DFT results

crystal  functional  distance to the nearest Zr atom (at the easiest hop's saddle) [Å]  height above the clean surface's outermost atom (at the easiest hop's saddle) [Å]  magnitude of its Hirshfeld spin moment (at the easiest hop's saddle) [μB]
F_1 on Zr(0001)  DFT (PBEsol)  2.14  1.51  0.00